DFT results

formula; case; theory; remark; result
GeO2/Ge(110); model's 74 Ge atoms bonded to four Ge in the Ge in a stack; PBEsol on HSE06 geometries; "atoms' shifts narrowly missed their lab check; one small model of the interface"; "⟨ΔEB⟩ of Ge 2p (initial state, zero at the mean line inside the Ge) -0.01 eV; minimum initial-state Ge 2p core-level shift relative to the mean line inside the Ge -0.13 eV; maximum initial-state Ge 2p CLS with respect to the Ge-interior average 0.08 eV"
HfO2/SiO2 on (001) Si0.5Ge0.5 coherently strained to silicon; model's 20 Ge atoms bonded to three Si and one Ge in the Si0.5Ge0.5 in a stack; PBEsol on HSE06 geometries; "atoms' shifts narrowly missed their lab check; one small model of the interface; the alloy is an ordered stand-in"; "average initial-state Ge 2p core-level shift relative to the mean binding energy inside the Si0.5Ge0.5 -0.01 eV; minimum Ge 2p binding-energy shift in the initial-state approximation, referenced to the mean line inside the Si0.5Ge0.5 -0.30 eV; Ge 2p core-level BE shift (initial state, highest value, relative to the mean inside the Si0.5Ge0.5) 0.09 eV"
SiO2 on Si0.5Ge0.5(001) pseudomorphic to Si; model's 8 Ge atoms bonded to three Si and one Ge in the Si0.5Ge0.5 in a stack; PBEsol on HSE06 geometries; "atoms' shifts narrowly missed their lab check; one small model of the interface; the alloy is an ordered stand-in"; "average initial-state Ge 2p core-level shift relative to the mean binding energy inside the Si0.5Ge0.5 -0.15 eV; minimum Ge 2p binding-energy shift in the initial-state approximation, referenced to the mean line inside the Si0.5Ge0.5 -0.29 eV; Ge 2p core-level BE shift (initial state, highest value, relative to the mean inside the Si0.5Ge0.5) -0.02 eV"